- a-Al2O3 (7.2 OH/nm²), diethylzinc adsorbed on a full inhibitor layer of (dimethylamino)trimethylsilane (bound by SiMe3(NMe2) + H* → SiC3H9* + C2H7N; 2.7 per nm²), less one molecule per cell,, supercell area of 1.11 nm²: transition-state theory on r2SCAN+rVV10 (remark: not checked against measurements; one patch of a glass that a learned potential made; the slab has a lower form; with estimated vibrations) Arrhenius E_a for molecular desorption at 250 °C 1.21 eV, lg(A/s⁻¹) for desorption of the undissociated molecule, T = 250 °C 18.7, log10 of the rate coefficient for molecular desorption in s⁻¹ at 150 °C 4.3, log10 of the rate coefficient for molecular desorption in s⁻¹ at 250 °C 7.0, log10 of the rate coefficient for molecular desorption in s⁻¹ at 350 °C 8.9
- clean W(110), MoCl5 adsorbed on a full inhibitor layer of (3-aminopropyl)triethoxysilane (bound by APTES → SiC7H18NO2* + C2H5O*; 1.3 per nm²), less one molecule per cell,, supercell area of 1.48 nm²: transition-state theory on r2SCAN+rVV10 (remark: not checked against measurements; with estimated vibrations) Arrhenius E_a for molecular desorption at 400 °C 7.04 eV, lg(A/s⁻¹) for desorption of the undissociated molecule, T = 400 °C 18.7, log10 of the rate coefficient for molecular desorption in s⁻¹ at 250 °C -49.2, log10 of the rate coefficient for molecular desorption in s⁻¹ at 400 °C -34.1, log10 of the rate coefficient for molecular desorption in s⁻¹ at 550 °C -24.5
- a-HfO2 (6.7 OH/nm²), H2O adsorbed on a full inhibitor layer of pivalic acid (bound by tBuCOOH + OH* → C5H9O2* + H2O; 3.3 per nm²), supercell area of 1.19 nm²: transition-state theory on HSE06-D3(BJ)//r2SCAN+rVV10 (remark: r2SCAN+rVV10 missed its lab check on layers' densities and losses; includes a rearrangement of the surface; one patch of a glass that a learned potential made) Arrhenius E_a for molecular desorption at 250 °C 0.76 eV, log10 of the rate coefficient for molecular desorption in s⁻¹ at 150 °C 7.7, log10 of the rate coefficient for molecular desorption in s⁻¹ at 250 °C 9.4, log10 of the rate coefficient for molecular desorption in s⁻¹ at 350 °C 10.6, log10 of the rate coefficient for molecular desorption in s⁻¹ at 450 °C 11.4
- hydroxylated (0001) surface of wurtzite ZnO with 5.6 bridging OH groups per nm², HfCl4 adsorbed on a full inhibitor layer of (dimethylamino)trimethylsilane (bound by SiMe3(NMe2) + H* → SiC3H9* + C2H7N; 2.8 per nm²), less one molecule per cell,, supercell area of 1.44 nm²: transition-state theory on ωB97M-V//r2SCAN+rVV10 (remark: not checked against measurements; the polar slab has an unscreened field; with estimated vibrations) Arrhenius E_a for molecular desorption at 250 °C 3.72 eV, log10 of the rate coefficient for molecular desorption in s⁻¹ at 150 °C -26.3, log10 of the rate coefficient for molecular desorption in s⁻¹ at 250 °C -17.9, log10 of the rate coefficient for molecular desorption in s⁻¹ at 350 °C -12.1
- clean Ru(0001), bis(ethylcyclopentadienyl)ruthenium adsorbed on a full inhibitor layer of phenol (bound by phenol → C6H5O* + ½ H2; 2.5 per nm²), less one molecule per cell,, supercell area of 1.57 nm²: transition-state theory on rev-vdW-DF2//r2SCAN+rVV10 (remark: not checked against measurements; with estimated vibrations) Arrhenius E_a for molecular desorption at 250 °C 0.77 eV, log10 of the rate coefficient for molecular desorption in s⁻¹ at 150 °C 9.1, log10 of the rate coefficient for molecular desorption in s⁻¹ at 250 °C 10.9, log10 of the rate coefficient for molecular desorption in s⁻¹ at 350 °C 12.0
- bare WC(0001), ending in W, bis(cyclopentadienyl)ruthenium adsorbed, 0.88 nm² cell: transition-state theory on rev-vdW-DF2//r2SCAN+rVV10 (remark: not checked against measurements; a lower, reacted state exists; the adsorbed molecule has a nearly broken bond) Arrhenius E_a for molecular desorption at 250 °C 2.23 eV, log10 of the rate coefficient for molecular desorption in s⁻¹ at 150 °C -8.0, log10 of the rate coefficient for molecular desorption in s⁻¹ at 250 °C -2.9, log10 of the rate coefficient for molecular desorption in s⁻¹ at 350 °C 0.5, log10 of the rate coefficient for molecular desorption in s⁻¹ at 450 °C 3.0
- bare TiN(100), dicarbonyl(cyclopentadienyl)(ethyl)ruthenium adsorbed on a full inhibitor layer of acetic acid (bound by AcOH → C2H3O2* + ½ H2; 5.6 per nm²), less one molecule per cell,, 1.78 nm² cell: transition-state theory on rev-vdW-DF2//r2SCAN+rVV10 (remark: not checked against measurements; with estimated vibrations) Arrhenius E_a for molecular desorption at 250 °C 0.92 eV, log10 of the rate coefficient for molecular desorption in s⁻¹ at 150 °C 6.9, log10 of the rate coefficient for molecular desorption in s⁻¹ at 250 °C 9.1, log10 of the rate coefficient for molecular desorption in s⁻¹ at 350 °C 10.5
- hydroxylated hexagonal La2O3(0001) (10.0 OH/nm²), tricarbonyl(trimethylenemethane)ruthenium adsorbed, supercell area of 1.20 nm²: transition-state theory on optB88-vdW//r2SCAN+rVV10 (remark: not checked against measurements; includes a rearrangement of the surface; the slab has a lower form; the surface has many forms, and lower ones may exist) Arrhenius E_a for molecular desorption at 250 °C 0.69 eV, log10 of the rate coefficient for molecular desorption in s⁻¹ at 150 °C 8.9, log10 of the rate coefficient for molecular desorption in s⁻¹ at 250 °C 10.5, log10 of the rate coefficient for molecular desorption in s⁻¹ at 350 °C 11.5, log10 of the rate coefficient for molecular desorption in s⁻¹ at 450 °C 12.3